First-principles data

compound, symmetry, case, method, result, observed
rhombohedral Nd3AsTe3, "R3c, #161", -, r²SCAN+rVV10, crystallographic density Dx 7.19 g/cm³; energy above the lowest-energy combination of other phases 31 meV atom⁻¹, -
tetragonal MnFe4As4, "I4/m, #87", -, r2SCAN meta-GGA, K0 88 GPa, -
Ge2As2O7, P-1, -, r2SCAN meta-GGA, net magnetization 0.00 Bohr magnetons per atom, -
orthorhombic AgCdVO4, "Pnma, #62", -, r2SCAN meta-GGA, crystallographic density Dx 5.94 g/cm³; energy above the lowest-energy combination of other phases -22 meV atom⁻¹; cohesive energy per atom 4.61 eV per atom, -
monoclinic Ba8Sr7Y9Al8O39N, "Pm, #6", -, PBE0, net magnetization 0.00 Bohr magnetons per atom, -
SrCu9Al4, I4/mcm, -, r2SCAN meta-GGA, net magnetization 0.00 Bohr magnetons per atom, -
(1 0 0)-oriented cubic Zr6Pd16Si7 surface, "Fm-3m, #225", -, r2SCAN meta-GGA, γ_surf 1.92 J m⁻², -
Rb3Bi2(PO4)3, C2/c, -, HSE06 hybrid DFT, calculated band gap Eg 5.25 eV, -
orthorhombic Ca2Fe2O5, "Ima2, #46", -, HSE06 hybrid DFT, calculated smallest valence-to-conduction band separation at the same k-point 3.32 eV, -
(1 1 0)-oriented L21 ScAu2Al surface, -, slab: large, r2SCAN meta-GGA, r²SCAN adsorption energy of H -0.36 eV; r2SCAN-calculated adsorption energy E_ads for CO -1.41 eV; r2SCAN adsorption energy of H relative to that of CO 1.04 eV, -
trigonal Si4O7Te, "P-3, #147", -, HSE06 hybrid DFT, calculated smallest valence-to-conduction band separation at the same k-point 4.72 eV, -
tetragonal Mg2HfIr2, "I4/mmm, #139", -, r2SCAN meta-GGA, net magnetization 0.00 Bohr magnetons per atom, -
(1 0 0)-oriented orthorhombic MgZn2Se3 surface, "Cmc21, #36", -, r2SCAN meta-GGA, ionisation energy 6.40 eV, -
cubic Tm2Ni2O7, "Fd-3m, #227", -, r²SCAN+U, modulus of rigidity 126 GPa; Young's modulus 317 GPa, -
monoclinic TcGe2, "C2/m, #12", -, r2SCAN meta-GGA, heat of formation -0.13 eV per atom, -
rhombohedral SnS2, "R-3m, #166", -, r²SCAN+rVV10, heat of formation -0.52 eV per atom, "SnS2 (berndtite, P-3m1): formation enthalpy = -36.7 kcal/mol, or -0.53 eV/atom"